Calculated properties

DFT-r2SCAN run on Mg2Sr [#227] finished: lowest optical phonon frequency at Γ (imaginary shown as negative) = 106.1 cm-1
DFT-PBEsol run on Mo3Ta2NbC6 [#164] finished: lowest optical phonon frequency at Γ (imaginary shown as negative) = 79.12 cm-1
rev-vdW-DF2 run on HfZr2 [#191], -1% biaxial strain in the (0001) plane finished: lowest optical phonon frequency at Γ (imaginary shown as negative) = 84.48 cm-1
DFT-r2SCAN run on ordered Sn0.5Ge1.5C [#156], +1.6% biaxial strain in the (0001) plane finished: lowest optical phonon frequency at Γ (imaginary shown as negative) = 72.69 cm-1
PET-MAD-S 1.6 (machine-learned potential) run on In2AlGaS4 [#121] finished: lowest optical phonon frequency at Γ (imaginary shown as negative) = 17.43 cm-1
DFT-PBEsol run on CaMg2Ga2N4 [#8] finished: lowest optical phonon frequency at Γ (imaginary shown as negative) = 110.7 cm-1, average high-frequency dielectric constant = 6.059, n_avg (long-wavelength limit, mean over directions) = 2.462
DFT-r2SCAN run on ZnPb2HgS4 [P-42m], on the lattice of ZnCd2HgS4 finished: lowest optical phonon frequency at Γ (imaginary shown as negative) = -83.91 cm-1
BEEF-vdW run on ordered In0.25Ga0.75N [#25] finished: lowest optical phonon frequency at Γ (imaginary shown as negative) = 111.2 cm-1
DFT-PBEsol run on B4N3P [#156] finished: lowest optical phonon frequency at Γ (imaginary shown as negative) = 216.4 cm-1, basal-plane resistivity due to electron-phonon scattering at room temperature = 25.66 uOhm cm, 300 K lattice-scattering resistivity along c = 65.42 uOhm cm, electron-phonon coupling parameter = 0.269, electron mean free path (EMFP) at room temperature = 12.76 nm
SevenNet-0 (machine-learned potential) run on In3BP3As [#160] finished: lowest optical phonon frequency at Γ (imaginary shown as negative) = 33.40 cm-1
DFT-r2SCAN run on Na2LiInBr2Cl4 [#1], -1.6% uniaxial strain along [100] finished: lowest optical phonon frequency at Γ (imaginary shown as negative) = 50.50 cm-1, average high-frequency dielectric constant = 2.737, n_avg (long-wavelength limit, mean over directions) = 1.654
DFT-r2SCAN run on Ru5Ni [#187], at 20 GPa finished: lowest optical phonon frequency at Γ (imaginary shown as negative) = 89.36 cm-1
DFT-PBEsol run on Co4CuAgAl2 [#65], +3% biaxial strain in the (001) plane finished: lowest optical phonon frequency at Γ (imaginary shown as negative) = -40.14 cm-1
DFT-HSE06 run on barium hexafluorostannate [#67] finished: lowest optical phonon frequency at Γ (imaginary shown as negative) = -59.10 cm-1
PET-OMAD-S (machine-learned potential) run on Cr4Ru [I4/m], -1% biaxial strain in the (001) plane finished: lowest optical phonon frequency at Γ (imaginary shown as negative) = 160.6 cm-1
DFT-PBEsol run on K3AuC4N4 [#161] finished: lowest optical phonon frequency at Γ (imaginary shown as negative) = 32.78 cm-1, average high-frequency dielectric constant = 2.686, n_avg (long-wavelength limit, mean over directions) = 1.639, double refraction (ne − no) = -0.016
DFT-r2SCAN run on Cd3Hg2SeTe4 [#160], -2.4% biaxial strain in the (10-10) plane finished: lowest optical phonon frequency at Γ (imaginary shown as negative) = 14.51 cm-1
DFT-PBEsol run on Y2Zn3Al [Cm] finished: lowest optical phonon frequency at Γ (imaginary shown as negative) = 69.65 cm-1, electron-phonon coupling parameter = 0.387, electron mean free path (EMFP) at room temperature = 5.446 nm
r2SCAN+D3(BJ)-ATM run on strontium carbonate [#160] finished: lowest optical phonon frequency at Γ (imaginary shown as negative) = 150.6 cm-1, average high-frequency dielectric constant = 2.736, n_avg (long-wavelength limit, mean over directions) = 1.654, double refraction (ne − no) = -0.186 [experimental value: SrCO3 (aragonite type, Pnma): refractive index = 1.62 (average over the principal directions); SrCO3 (strontianite, Pnma): size of the birefringence = 0.15 (single crystal, at 589 nm)]
DFT-r2SCAN run on Nb3B4 [#71] finished: lowest optical phonon frequency at Γ (imaginary shown as negative) = 197.1 cm-1
MACE-MPA-0 (machine-learned potential) run on VCo2 [#71] finished: lowest optical phonon frequency at Γ (imaginary shown as negative) = 122.5 cm-1
DFT-PBEsol run on TiAg2In [Fm-3m] finished: lowest optical phonon frequency at Γ (imaginary shown as negative) = 112.1 cm-1, electron-phonon coupling parameter = 0.315, electron mean free path (EMFP) at room temperature = 5.204 nm
DFT-HSE06 run on GaAl3N3As [#156], -1.6% biaxial strain in the (0001) plane finished: lowest optical phonon frequency at Γ (imaginary shown as negative) = 60.32 cm-1
DFT-r2SCAN run on Mg4HfGe3O12 [#2] finished: lowest optical phonon frequency at Γ (imaginary shown as negative) = -67.96 cm-1, average high-frequency dielectric constant = 3.806, n_avg (long-wavelength limit, mean over directions) = 1.951
Hartree-Fock+SOC run on Ge3N2O3 [#63] (remark: doubtful: it relaxed to a cell whose proportions differ from the given one's by over 8%) finished: lowest optical phonon frequency at Γ (imaginary shown as negative) = 98.05 cm-1
SevenNet-l3i5+D3(BJ) (machine-learned potential) run on YGaCO [R-3m] finished: lowest optical phonon frequency at Γ (imaginary shown as negative) = 88.15 cm-1
DFT-PBEsol run on Hf3NbC4 [#123] finished: lowest optical phonon frequency at Γ (imaginary shown as negative) = 115.4 cm-1, basal-plane resistivity due to electron-phonon scattering at room temperature = 21.55 uOhm cm, 300 K lattice-scattering resistivity along c = 15.34 uOhm cm, electron-phonon coupling parameter = 0.441, electron mean free path (EMFP) at room temperature = 8.557 nm
DFT-PBEsol run on Cu2GaBS4 [I-4], +1.5% uniaxial strain along [100] finished: lowest optical phonon frequency at Γ (imaginary shown as negative) = 86.11 cm-1
BEEF-vdW run on CuPd2Sn [#225] finished: lowest optical phonon frequency at Γ (imaginary shown as negative) = 116.2 cm-1
SOGGA run on PtPdPb4 [P4/mmm] finished: lowest optical phonon frequency at Γ (imaginary shown as negative) = 42.77 cm-1
DFT-r2SCAN run on NbWRu6Si4 [#139], -1% uniaxial strain along [001] finished: lowest optical phonon frequency at Γ (imaginary shown as negative) = 50.75 cm-1
DFT-PBEsol run on CdN6 [C2], -2.4% uniaxial strain along [100] finished: lowest optical phonon frequency at Γ (imaginary shown as negative) = 49.60 cm-1, average high-frequency dielectric constant = 3.490, n_avg (long-wavelength limit, mean over directions) = 1.868